Simulation summary

Q: What does r2SCAN+rVV10 give for a surface Mo atom (bonded to 10 Mo, and to O of the adsorbate; level with the adsorbate-free surface's top heavy atom; one of 2 alike) beside reacted H2O (split into OH (on Mo) and H (on Mo)) on bare Mo(110) surface (coverage 0.89 per nm²) (remark: other products may be lower)?
A: The shortest Mo-Mo bond distance is 2.63 Å, the longest Mo-Mo bond distance is 3.16 Å and the Mo–O bond length to the adsorbate is 2.12 Å.